Calculated properties

Task: estimate the r2SCAN result for YAu2Bi [Fm-3m].
Answer: number of electrons in occupied 4d states per Y atom 2.1, band center ε_4d − EF of occupied Y states -3.13 eV, number of electrons in occupied 5d states per Au atom 9.6, band center ε_5d − EF of occupied Au states -4.90 eV, number of electrons in occupied 6s states per Bi atom 1.8 and band center ε_6s − EF of occupied Bi states -11.27 eV

Task: estimate the r2SCAN result for V2MnRu [Fm-3m].
Answer: shortest V–Mn bond length 2.59 Å and shortest V–Ru bond length 2.59 Å

Task: estimate the r2SCAN result for Pd5CuAl4 [P4/mmm].
Answer: number of electrons in occupied 4d states per Pd atom 9.4, band center ε_4d − EF of occupied Pd states -3.97 eV, number of electrons in occupied 3d states per Cu atom 9.8, band center ε_3d − EF of occupied Cu states -2.46 eV, number of electrons in occupied 3p states per Al atom 2.2 and band center ε_3p − EF of occupied Al states -4.33 eV

Task: estimate the r2SCAN result for ScWC2 [P63/mmc].
Answer: avg. Bader vol. (Sc) 8.7 Å³, avg. Bader vol. (W) 11.8 Å³ and avg. Bader vol. (C) 11.9 Å³

Q: What does r2SCAN+rVV10 give for AuAsSe4 [P-1]?
A: The stiffness coefficient c11 is 34.5 GPa, the stiffness coefficient c12 is 14.7 GPa, the stiffness coefficient c13 is 18.2 GPa, the stiffness coefficient c22 is 27.0 GPa, the stiffness coefficient c23 is 15.8 GPa and the stiffness coefficient c33 is 28.2 GPa.

Task: estimate the r2SCAN result for Tl2Zr3S6 [C2/m].
Answer: volume per atom 24.6 Å³ per atom

Task: estimate the r2SCAN result for La5GdN6 [P1].
Answer: conduction-band effective mass at 18° from [1−10] 0.46 m_0, effective electron mass m*e (∥ [011]) 1.1 m_0 and conduction-band effective mass at 18° from [11−1] 4.0 m_0

Task: estimate the r2SCAN result for Nd2MgNi2 [P4/mbm].
Answer: colour parameter L* 82, CIE a* 0.00, CIELAB b* 0.00 and metric chroma C*ab 0.00

Task: estimate the r2SCAN+rVV10 result for Ba4N2HI [R-3m].
Answer: E_form -1.01 eV atom⁻¹

Q: What does r2SCAN+rVV10 give for BaAg2Br4 [I-42d]?
A: The avg. Bader vol. (Ag) is 23.6 Å³, the avg. Bader vol. (Ba) is 26.5 Å³ and the avg. Bader vol. (Br) is 35.1 Å³.

Task: estimate the r2SCAN result for LaNi4In [F-43m].
Answer: colour parameter L* 76, CIE a* 1, CIELAB b* 5 and metric chroma C*ab 5

Q: What does r2SCAN+rVV10 shifted to the HSE06 gap give for Na4MgSi2Te6 [C2]?
A: The long-wavelength refractive index is 2.51, the ε∞ is 6.32, the real refractive index (589 nm) is 2.75, the Δn (long-wavelength limit) is 0.200, the birefringence (λ = 589 nm) is 0.257 and the direct optical absorption onset E_onset at 1 μm⁻¹ is 2.76 eV.

Q: What does r2SCAN+rVV10 give for RbNa3Ag2Sb2 [Pm]?
A: The b-axis electron effective mass is 0.17 m_0, the effective electron mass at 8° to the ab-plane normal is 0.31 m_0 and the conduction-band effective mass at 8° from the a axis is 0.48 m_0.

Q: What does r2SCAN give for LiSr3RuO6 [R-3c]?
A: The EFG tensor eigenvalue Vzz for Li is -0.082 ×10²¹ V/m², the ηQ(Li) is 0.00, the Li quadrupolar coupling constant CQ (absolute value) is 0.079 MHz, the Li NQR frequency ν_NQR (highest line) is 0.039 MHz, the EFG tensor eigenvalue Vzz for Sr is -4.76 ×10²¹ V/m² and the ηQ(Sr) is 0.91.

Q: What does r2SCAN give for TlY(CO3)2 [C2/c]?
A: The density-of-states mass of conduction electrons is 2.5 m_0, the conduction-band effective DOS at 300 K is 1e+20 cm^-3, the CB1–CB2 separation is 0.10 eV, the mh is 2.2 m_0, the valence-band density-of-states effective mass is 3.8 m_0 and the effective density of states for holes at T = 300 K is 1.9e+20 cm^-3.

Task: estimate the r2SCAN result for Ca3Pt9SiB2 [P-3m1].
Answer: EFG tensor eigenvalue Vzz for Si -4.35 ×10²¹ V/m², ηQ(Si) 0.00, EFG tensor eigenvalue Vzz for B -0.26 ×10²¹ V/m², ηQ(B) 0.00, B quadrupolar coupling constant CQ (absolute value) 0.260 MHz and B NQR frequency ν_NQR (highest line) 0.130 MHz